O vacancy with added N near the amorphous SiO₂/amorphous InGaZnO₄ interface (depth in a-InGaZnO₄ = 6.4 Å, relative to interface 1) was studied in HISS (remark: one site in one model; a metastable level in HSE06; the glass itself may hold the carrier; includes a wider rearrangement of the stack; the same calculation in HSE06 missed its lab check), where its transition level above valence band of amorphous InGaZnO4 (+2/+1) equals 3.09 eV. oxygen interstitial close to the amorphous Al₂O₃/amorphous InGaZnO₄ interface (on the a-InGaZnO₄ side, 0.5 Å from interface 1, bonds: 1 O at charge +2, 2 Ga and 1 Zn at charge -2) was studied in HISS (remark: one site in one model; a metastable level in HSE06; includes a wider rearrangement of the stack; the defect moves or rebonds away from this site; the same calculation in HSE06 missed its lab check), where its transition level above valence band of amorphous InGaZnO4 (0/-1) equals 2.54 eV.